According to DFT-r2SCAN, ordered Cs0.2K0.8H in C2/m, #12 has an εs of 8.5.

According to PET-OMat-S (machine-learned potential), BeCd3Te4 in I-42m has an average volume per atom of 32.3 A^3/atom.

At the optB88-vdW level, LaCo in R-3m, #166 (remark: without LO-TO splitting) shows a highest-frequency Γ mode without LO–TO splitting of 239 1/cm.

According to rSCAN, BaPdPbSi2 in I4mm, #107 has a formation energy from the elements of -0.40 eV per atom.

At the BEEF-vdW level, La2ZnO4 in I4/mmm, #139 shows a formation energy from the elements of -2.87 eV per atom.

At the DFT-r2SCAN level, CsAg2RhF6 in R-3, #148 (+1.6% uniaxial strain along [11-20]) shows an average volume per atom of 17.7 A^3/atom.

According to DFT-PBEsol, MgZnSi2P4 in I-4, #82 has a me* of 0.33 m_0.

At the DFT-r2SCAN level, Zr3P2O3 in Cmcm, #63 (remark: doubtful) shows a hole effective mass (harmonic mean over directions) of 1.439 m_0.

According to DFT-r2SCAN, MgZnGa4O8 in R3m, #160 has a formation energy from the elements of -2.18 eV per atom.

According to DFT-PBEsol, ordered Ba0.5Ca0.5Si2 in I-4m2, #119 has a lowest zone-centre optic mode frequency (negative when imaginary) of 116.7 1/cm, a basal-plane ρe-ph at room temperature of 29.94 μΩ·cm, a phonon-limited electrical resistivity ρc at room temperature of 60.91 μΩ·cm, an electron-phonon mass enhancement parameter λ of 0.394 and a mean free path le of conduction electrons at room temperature of 7.346 nm.

At the rSCAN level, TiCuAl6 in P4/mmm (remark: doubtful: it includes the strain energy of another functional's geometry) shows a formation energy from the elements of -0.19 eV per atom.

At the DFT-r2SCAN level, TiVW6 in P4/mmm shows a computed electronic band gap of 0.00 eV.

According to DFT-PBEsol, Cs2RbRhCl6 in Fm-3m, #225 (+4.5% shear strain between [110] and [001]) has a total energy per atom referenced to zero strain of 0.582 meV atom⁻¹ and a τ of 0.132 GPa.

According to rev-vdW-DF2, TaNbWSi6 in P2, #3 (remark: doubtful: it includes the strain energy of another functional's geometry) has a formation energy from the elements of -0.39 eV per atom.

According to DD-r²SCANH, Sb2S2Te in R-3m (+1.5% biaxial strain in the (0001) plane) has a computed electronic band gap of 0.91 eV.

According to r²SCAN+rVV10, HgSnSe in Cmme, #67 has a lowest zone-centre optic mode frequency (negative when imaginary) of -48.62 1/cm.

According to AM05, LiCuAl2O4 in R-3m (1 + 1 superlattice) has a me* of 0.52 m_0.

According to mTASK, BaCa3Te4 in Pm-3m (on the lattice of BaSr3Te4) has a computed Eg (direct) of 3.407 eV.

According to DFT-PBEsol, SnGeSi4 in I-4m2 has a computed electronic band gap of 0.18 eV.

According to SCAN0, Li2BeGeSe4 in I-4 has a computed Eg (direct) of 4.110 eV.

According to r²SCAN+D3(BJ), Rb2P5N in Fmmm, #69 (remark: doubtful) has a mean clamped-ion dielectric constant of 5.234 and a directionally averaged long-wavelength refractive index of 2.288.

At the MACE-MPA-0 (machine-learned potential) level, Y2Rh6BC in Fm-3m, #225 shows an incompressibility of 179 GPa.

At the DFT-HSE06 level, W5Mo4 in I4/mmm, #139 (at 2.5 GPa) shows an average volume per atom of 15.5 A^3/atom.

At the rVV10 level, YBi3S4Se2 in Pm, #6 shows a computed electronic band gap of 1.00 eV.

At the PET-OMat-S (machine-learned potential) level, Co2NiAl3 in P4/mmm, #123 shows an average volume per atom of 11.8 A^3/atom.

At the DFT (LDA) level, CdSiBi2 in I-42d, #122 (+2% uniaxial strain along [100], other dimensions held) shows a total energy per atom referenced to zero strain of 2.530 meV atom⁻¹ and a uniaxial tensile stress (negative in compression) of 1.263 GPa.

At the HISS+SOC level, Pt5Ag in Cmmm shows a near-Fermi-level density of states (DOS, window half-width ≈ 0.2 eV) of 0.624 states/eV per atom.

According to MACE-MPA-0 (machine-learned potential), Mg2GeZn2O5 in R3m, #160 (on the lattice of Mg2CdZn2O5) (remark: without LO-TO splitting) has a highest-frequency Γ mode without LO–TO splitting of 544 1/cm.

According to DFT-PBEsol, NbPd in P4/nmm has a ρ0 × λ (∥ c) of 14.46 10⁻¹⁶ Ω m².

According to DFT-r2SCAN, SrFe2Sb2 in P-3m1 (remark: doubtful; without LO-TO splitting) has a highest-frequency Γ mode without LO–TO splitting of 241 1/cm.

At the DFT-PBEsol level, Li2BiSbO4 in P2/m, #10 shows an average volume per atom of 12.9 A^3/atom.

At the DFT (LDA) level, Ca2Ge in Fm-3m, #225 (+1.5% biaxial strain in the (001) plane, other dimensions held) shows a computed Eg (direct) of 0.540 eV.